Computed values

- TaAl12 (Im-3): DFT-PBEsol (remark: doubtful) average DOS within approximately ±0.4 eV of the Fermi level 0.467 states/eV per atom
- B2 ScCu: DFT-r2SCAN average DOS within approximately ±0.4 eV of the Fermi level 0.697 states/eV per atom
- ordered Sn0.5Ge0.5Se2 (P2/m, No. 10), nanosheet, 1 layer: PBE+D3(BJ) ionisation energy 5.72 eV
- marcasite FeTe2 (Pnnm, No. 58): DFT-PBE (remark: doubtful: the gap is so narrow that the bands may be crossed or inverted) calculated E_g (direct) 0.696 eV
- Al2CS (R3m, No. 160), (11-20) facet, 6.8 Å film: PET-MAD-S 1.6 (machine-learned potential) E_surf 1.14 J m-2
- ordered Ge0.25Si0.75 (P-4m2, No. 115), substitutional phosphorus impurity at the silicon site (PSi) (next to 4 Si), 1 in 24: DFT (LDA) (remark: doubtful: it includes the strain energy of another functional's geometry) substitution energy E_sub 0.23 eV
- D022 TaAl3 (I4/mmm), (100) surface, 7.7 Å film: DFT-PBE E_surf 1.98 J m-2
- ordered Ge0.5Si0.5O2 (Pmn2_1, No. 31), (100) facet, 8.3 Å film: DFT-r2SCAN (remark: doubtful: it includes the strain energy of another functional's geometry) E_surf 2.38 J m-2